We ran HSE on LaNpF6 in Imm2 and found that its computed smallest direct gap is 4.12 eV. When Hf6P2S in C2/m, monoclinic is calculated with r²SCAN, the density of states at the Fermi level with spin-orbit coupling is 0.57 per eV per atom and the atomization energy per atom with SOC is 6.15 eV/atom. When Ba2Mg4Ge3Si in P-4m2 is calculated with r²SCAN, the free-carrier plasma frequency is 4.23 eV, the RMS Fermi velocity is 8.76 ×10⁵ m/s, the ρλ is 27.3 ×10⁻¹⁶ Ω m², the plasma frequency along the direction where it is lowest is 0.57 eV, the Drude plasma energy (maximum over directions) is 5.16 eV and the resistivity–mean free path product along the best axis is 18.5 ×10⁻¹⁶ Ω m². We ran HSE on CuPCl in R-3m, rhombohedral and found that its computed energy gap is 0.8 eV.